DFT results

Calculations on stannite-type Cu2CdSiTe4 with r²SCAN yield a γ_min for Γ-point modes with ω > 50 cm⁻¹ of -0.10, a −∂ln ω/∂ln V of the highest-frequency phonon at Γ of 1.25, a pressure derivative of the highest zone-centre vibrational frequency of 7.88 cm⁻¹ per GPa, a maximum phonon frequency ω_max at the Gamma point (no NAC) of 350 1/cm, a frequency–pressure slope of the highest-lying Raman line of 7.88 cm⁻¹ per GPa and a bulk modulus K under hydrostatic loading of 55 GPa.

Calculations on monazite TbPO4 with r²SCAN yield a γ_min for Γ-point modes with ω > 50 cm⁻¹ of -0.70, a −∂ln ω/∂ln V of the highest-frequency phonon at Γ of 0.60, a pressure derivative of the highest zone-centre vibrational frequency of 4.89 cm⁻¹ per GPa, a maximum phonon frequency ω_max at the Gamma point (no NAC) of 1113 1/cm, a frequency–pressure slope of the highest-lying Raman line of 4.56 cm⁻¹ per GPa and a bulk modulus K under hydrostatic loading of 137 GPa. In the lab, TbPO4 (zircon, I41/amd) shows a highest zone-centre phonon of 1049 cm⁻¹ (single crystal, 298 K, highest Raman-active mode, B1g internal; 11 of 12 expected Raman modes observed, polarized Raman).